Crystal	Case	Functional	Mean distance from O to 2 Si neighbours (for the defect's O) [Å]
β-silicon nitride	nearest-neighbor O_N–Si_N pair, charge state -2, C1 symmetry	HSE06 at r²SCAN's lattice	1.632